{"compound": "Ce₂TiAlO₆", "space_group": "R-3, No. 148", "method": "HISS", "volume [Å^3/atom]": 11.4}
{"compound": "ZrNi₃B", "space_group": "Pm-3m, No. 221", "method": "MACE-MPA-0 (machine-learned potential)", "shear modulus (VRH average) [GPa]": 29.78, "VRH Young's modulus [GPa]": 84.23, "elastic modulus C11 [GPa]": 304.6, "elastic modulus C12 [GPa]": 93.58, "elastic modulus C44 [GPa]": 7.93, "polycrystalline Poisson's ratio ν (Hill average)": 0.414}